Task: estimate the ωB97X-D3(BJ) result for gaseous P(OH)(OiPr)2⁺ (doublet, cation of: hydroxydiisopropoxyphosphine).
Answer: shortest P–O bond length (central atom to ligand) 1.542 Å, largest P–O separation between centre and ligand 1.571 Å, smallest ∠(O–P–O) 108 ° and maximum O–P–O valence angle 110 °